## Mn₂Os₂Al in I4/mmm, No. 139
r2SCAN results
density: 12.72 g/cm³
cohesive energy: 5.49 eV/atom
states at Fermi level: 0.42 per eV per atom